Simulation summary

Task: estimate the HISS result for ordered Y<sub>3</sub>HgAl<sub>0.5</sub>In<sub>1.5</sub> (I4mm).
Answer: calculated energy band gap 0.00 eV

Q: What does HSE give for the calcium zirconium selenide Ca<sub>6</sub>ZrSe<sub>8</sub> (Fm-3m) (+2.4% (111) biaxial strain, out-of-plane dimension fixed)?
A: The calculated energy band gap is 2.58 eV.